DFT results

1. Bi4SeTe5 in C2/m, (010) surface, 4.3 Å film: HSE12 calculated band-gap energy 0.83 eV